DFT results

Compound, Symmetry, System, Theory, Work function φ [eV]
Co2 Si1, Pnma, (100) face, r2SCAN, 4.43
Cr1 Fe1 V2, Fm-3m, "(110) face, no spin", PBEsol, 4.83
B3 W2, R-3m, (10-14) face, r2SCAN+rVV10, 4.54
Au1 Ra1, Cmcm, (150) face, r2SCAN, 2.33
Sc2PdGa8, P4/mmm, (113) surface, r2SCAN, 4.41
Al3 Mg1 Si6, Pmma, (001) face, r2SCAN, 4.08
Os1 Ru3 Si4, Im-3m, (211) face, PBEsol, 4.87
Ti2Ni2Sn, P42/mnm, "(212) surface, no spin", r2SCAN, 4.23